Simulation summary

We ran transition-state theory on rev-vdW-DF2//r2SCAN+rVV10 on the reaction O-H* + Hf(NMe2)4 → O-Hf(NMe2)3* + HNMe2 (Hf(NMe2)4 = tetrakis(dimethylamido)hafnium) at a full inhibitor layer of p-toluidine (bound by toluidine + OH* → C7H8N* + H2O; 4.2 per nm²), less one molecule per cell, on amorphous HfO2 with 6.7 OH per 100 Å² of surface (surface cell area 1.19 nm², p = 10 Pa) (remark: not checked against measurements; from a constrained structure, not a true saddle; one patch of a glass that a learned potential made; with estimated vibrations) and found that its log10 of the net rate per site in s⁻¹, ignoring competing reactions (150 °C) is -33.4, its log10 of the net rate per site in s⁻¹, ignoring competing reactions (250 °C) is -28.0 and its log10 of the net rate per site in s⁻¹, ignoring competing reactions (350 °C) is -24.4.
When the reaction Co(CO)3(NO) → Co(CO)3* + NO* on clean cobalt (0001) surface (surface cell area 0.84 nm², p = 10 Pa) is calculated with transition-state theory on optB88-vdW//r2SCAN+rVV10 (remark: r2SCAN+rVV10 missed its lab check on sticking probabilities; the product can fall back, so it assumes a further step that takes 1 s; with estimated vibrations), the log10 of the net rate per site in s⁻¹, ignoring competing reactions (150 °C) is 0.5, the log10 of the net rate per site in s⁻¹, ignoring competing reactions (250 °C) is 0.5, the log10 of the net rate per site in s⁻¹, ignoring competing reactions (350 °C) is 0.5 and the log10 of the net rate per site in s⁻¹, ignoring competing reactions (450 °C) is 0.4.